Calculated properties

Formula & Symmetry & Case & Theory & Remark & Result & expt. \\
\hline
Ti-V-Fe compound TiVFe2 & #123 & (110) surface plane, film thickness 4.1 Å & DFT (PBEsol) & - & film thickness (nucleus to nucleus) 2.194 Å & - \\
titanium rhenium silicide TiReSi & #157 & Ag(Re) defect, 1/9 substitution & DFT (PBEsol) & - & DOS within ~0.4 eV of E_F 0.346 states/eV per atom & - \\
dhcp palladium & - & - & DFT (PBEsol) & - & lattice parameter a 2.734 Å; c lattice constant 9.022 Å; ρ 12.11 g/cm³; average nearest-neighbor distance 2.734 Å; minimum interatomic distance 2.734 Å & Pd (Fm-3m): density = 12.02 g/cm³ (at STP) \\
Mo-Ni compound MoNi & #123 & (110) surface plane, film thickness 9.2 Å & DFT (PBEsol) & - & average nearest-neighbor distance 2.524 Å; film thickness (nucleus to nucleus) 7.282 Å; minimum interatomic distance 2.485 Å & - \\
yttrium bismuth antimonide Y4Bi3Sb & #221 & - & r2SCAN meta-GGA & - & elastic-constant Debye temperature T_D 236.5 K & - \\
wurtzite gallium nitride & - & V(Ga)⁰ defect, simulation box of 36 atoms & DFT (PBEsol) & - & average outward displacement of the defect's nearest neighbors 0.180 Å; maximum host-atom displacement Δr_max 0.215 Å & - \\
Co1 Ge2 Ni3 Si2 & #6 & - & SevenNet-0 (machine-learned potential) & - & Voigt–Reuss–Hill shear modulus 35.11 GPa; E_Hill 97.55 GPa & - \\
LiMgH3 & R3c & - & HSE06 hybrid DFT & - & theoretical min. direct gap 5.429 eV & - \\
platinum silicide Pt2Si3 & #194 & Fe(Pt) defect, 1/12 substitution & DFT (PBE) & - & lattice parameter a 3.905 Å; c lattice constant 12.08 Å; avg. dopant–NN distance (8 neighbors) 2.373 Å; ΔV_atom/V_atom -1.961 % & - \\
lutetium copper sulfide LuCuS2 & #156 & (11-20) surface plane, film thickness 3.8 Å & DFT (PBE) & - & ionization potential 5.0 eV & - \\
Ge3 Si1 Sn2 (100) surface & #44 & H-terminated 6.3 Å slab & DFT (PBEsol) & - & ionization potential 4.5 eV & - \\
Ag-Ga-Sn compound Ag2GaSn & #187 & (11-20) surface plane, film thickness 6.5 Å & DFT (PBE) & - & electron work function 4.3 eV & - \\
indium aluminum gallium oxide In2AlGaO6 & #8 & - & B3LYP & - & theoretical bandgap energy 4.2 eV & - \\
Ge2Si7C3 & Cm & neutral Si vacancy (site 7 of 7), 36-atom cell, from the pure elements & MACE-MPA-0 (machine-learned potential) & - & defect formation enthalpy ΔH_f 2.7 eV & - \\
tin dioxide (SnO2) & #154 & (0001) surface plane, film thickness 10.4 Å & HSE06@PBE & - & theoretical bandgap energy 3.4 eV & bulk SnO2 (P42/mnm): band gap = 3.5 eV (approximate) \\
strontium disilicide (SrSi2) & #164 & (11-20) surface plane, film thickness 9.9 Å & PET-OMAD-S (machine-learned potential) & - & specific surface energy 0.7 J/m² & - \\
scandium niobium silicide ScNbSi2 & #31 & (110) surface plane, film thickness 9.8 Å & DFT (PBE) & - & specific surface energy 1.7 J/m² & - \\
As2 Pb1 Se2 Te2 & #166 & 2D sheet, layer number N = 1 & DFT-LDA & doubtful: it includes the strain energy of another functional's geometry & E_form -0.1 eV/atom & - \\
In3 S1 Se2 & - & 2D sheet & DFT (PBEsol) & doubtful & ionization potential 6.0 eV & - \\
Cr1 P2 Se8 V1 & #5 & - & HSE06 hybrid DFT & - & total magnetic moment per atom 0.4 Bohr magnetons per atom & - \\
ordered Hf0.5Zr0.5O2 (100) surface & #4 & film thickness 15.1 Å & DFT (PBEsol) & - & average nearest-neighbor distance 2.059 Å; film thickness (nucleus to nucleus) 14.28 Å; minimum interatomic distance 1.957 Å & - \\
lithium carbide LiC & #71 & (010) surface plane, film thickness 21.7 Å & PET-MAD-S 1.6 (machine-learned potential) & - & specific surface energy 1.0 J/m² & - \\
rhombohedral chromium(III) sulfide & - & Br(S) defect, 1/18 substitution & PET-OMat-S (machine-learned potential) & - & ΔE_sub 0.3 eV & - \\
Ru-Ni-Al compound RuNiAl3 & #107 & - & SevenNet-l3i5 (machine-learned potential) & - & single-crystal elastic constant C44 45.33 GPa & - \\